r²SCAN run on thortveitite (Sc2Si2O7) in C2/m, +3% biaxial strain in the (100) plane, other dimensions held finished: static ε_r = 11
GGA-PBEsol run on intermetallic Cu₅Al in P-62m, hexagonal finished: average volume per atom = 12 Å^3/atom